Calculated properties

| formula | system | theory | remark | result |
|---|---|---|---|---|
| BPSG oxide with atomic ratios B/Si = 3/14 and P/Si = 2/14 (simulation cell Si28B6P4O75) | reaction P-O + H2S → P-SH + H-O of one molecule with one P-O bond, one typical scissile bond of 1.57 Å, first coordination shell of the attacked P: 4 O, of the leaving O: 1 P and 1 Si subtending 123° | r2SCAN on r2SCAN+rVV10 geometries | not checked against measurements; the glass is a bond-switching model | relative energy ΔE of the reactant complex (free gas + empty glass = 0) 0.00 eV |
| bare θ-TaN(0001), ending in Ta | Si atom (in C4H12NSi; bonded to N and 2 C, and to 2 Ta of the surface) of reacted SiMe2(NMe2)2 (split into C4H12NSi (on Ta) and C2H6N (on Ta)), surface coverage 1.12 nm⁻² | r2SCAN on r2SCAN+rVV10 geometries | the surface is metastable, as it has a lower form; other products may be lower | Si Bader charge (ground state) 1.52 e; Q_Bader of Si (final state, incl. core-hole charge) 0.87 e; gain in QTAIM electron population of the adsorbate due to the core hole (exaggerates the charge transfer) 0.92 |
| GeSe in non-crystalline form | reaction Ge-Ge + HF → Ge-F + H-Ge of one molecule with one Ge-Ge bond, at a 2.5 Å bond chosen as representative, where the Ge under attack is bound to 2 Se and 2 Ge and the departing Ge to 2 Se and 2 Ge, the latter's back bonds at 92°, 99° and 144° to the bond | r2SCAN+rVV10 | this method missed its lab check on reaction energies; a learned potential made the glass | reaction energy relative to the gas-phase molecule and the pristine glass (negative = exothermic) 0.39 eV |
| cation–anion co-doped tetragonal Hf0.5Zr0.5O2 (P42/nmc) with La on 3.12% of cation sites and F on 1.56% of anion sites | stress-free, Zr16Hf15LaO63F SQS supercell, one configuration | HSE06 on r2SCAN+rVV10 geometries | not checked against measurements | energy of the highest filled state with respect to the polar Pca2_1 phase's, with the anions as the alignment reference -0.13 eV; ΔEC relative to the polar Pca21 phase (aligned at the anions) 0.08 eV |
| clean Ru(0001) | band of the antisymmetric C-H stretch of CH3 bonded to In (4 modes per cell) at the reacting site after the step InMe3 → InMe2* + Me*, cell area 1.0 nm² | r2SCAN+rVV10 | not checked against measurements; the product may have lower forms | IIR per cell (E ⊥ surface) 9.7 km/mol |
| CH3NCH2 on the Al/Ru-terminated (110) surface of RuAl | - | detailed balance with unit sticking on RPBE//rev-vdW-DF2 | the same calculation in rev-vdW-DF2 missed its lab check on binding energies | log₁₀ of the desorption rate coefficient in s⁻¹ at 200 °C 9.1; log₁₀ of the desorption rate coefficient in s⁻¹ at 300 °C 10.6; log₁₀ of the desorption rate coefficient in s⁻¹ at 400 °C 11.7 |
| Si0.5Ge0.5(100) with the buckled-dimer p(2×2) reconstruction, originally bare, with an adsorbed O density of 1.6 atoms nm⁻² | reaction O(g) → O(surface), 1.23 nm² surface cell | HSE06//r2SCAN+rVV10 | r2SCAN+rVV10 missed its lab check on metals; a rebuilt layer, which a real surface needn't reach; one random arrangement of the alloy | mean ΔE_rxn from zero up to this coverage -6.41 eV |
| a Ga vacancy near the interface of SiO2 on the polar faces of GaN | 3.3 Å into the GaN from interface 1, the Ga face, (0001), of GaN against SiO2, at a site bonded to 4 N | HSE06 | one site in one model; not converged with the cell's size; this method missed its lab check | defect level above the GaN VBM for a change of charge from -1 to -2 with atoms frozen in the initial-state geometry 2.33 eV; ionic relaxation energy in charge state -2 after a vertical transition from charge state -1 0.68 eV; defect level above the GaN VBM for a change of charge from -2 to -1 with atoms frozen in the initial-state geometry 1.07 eV; ionic relaxation energy in charge state -1 after a vertical transition from charge state -2 0.58 eV; configuration-coordinate difference ΔQ between the -1 and -2 charge states 2.1 amu^½ Å |
| antipolar ZrO2 (orthorhombic, Pbca, No. 61) with cation-site occupancies of 12.5% Y and 6.25% Ge and a compensating O-site vacancy fraction of 3.12% | stress-free, Zr26Y4Ge2O62 SQS supercell, one configuration | r2SCAN+rVV10 | not checked against measurements; the polar phase is strongly distorted | relative energy with respect to the ferroelectric Pca2_1 phase 2.1 meV per formula unit |
| reaction NbH3Cp2(g) + 2 SiH3N(CH3)2(g) → NbSi2(s) + 2 CpH(g) + 2 CH3NCH2(g) + 9/2 H2(g) | - | rev-vdW-DF2 | this method missed its lab check, putting depositions too far uphill | ΔE_elec of reaction 2.14 eV; ΔrG at 200 °C, pi = 1 bar for every gas -1.67 eV; ΔrG at 300 °C, pi = 1 bar for every gas -2.38 eV; ΔrG at 400 °C, pi = 1 bar for every gas -3.09 eV |
| amorphous In-Ga-Zn oxide (In:Ga:Zn = 5:1:6) | Zn atom (bonded to 5 O; to 6 O without the defect; 2.67 Å from the defect) at an O vacancy holding one H (charge +1; as H on metal; the missing O was bonded to 2 In and 2 Zn; nearest metals In at 1.8 Å, In at 2.1 Å, Zn at 2.4 Å, Zn at 2.7 Å and Zn at 2.9 Å) | r2SCAN | such values missed their lab check; a learned potential made the glass; includes a lasting rearrangement of the glass | C_Q (e²qQ/h) of ⁶⁷Zn -20.4 MHz; asymmetry parameter η of the electric field gradient tensor 0.81 |
| SiHCl3* scission to SiCl3* + H* on Si-terminated IrSi (011) (axis convention b < a < c) precovered by 7.6 Cl nm⁻² | surface cell area 1.57 nm² | harmonic transition-state theory on rev-vdW-DF2 | this method missed its lab check on clean surfaces' barriers; the layer rearranges into a higher form than its reference, and a lower one may exist; may be too fast, as any rise to the separated fragments isn't counted | log₁₀ of the forward rate constant kf (s⁻¹) at 200 °C -1.0; log₁₀ of the forward rate constant kf (s⁻¹) at 300 °C 1.1; log₁₀ of the forward rate constant kf (s⁻¹) at 400 °C 2.6; log10 of the probability of reaction per impinging gas molecule at 300 °C, provided the layer does not block it -12.5 |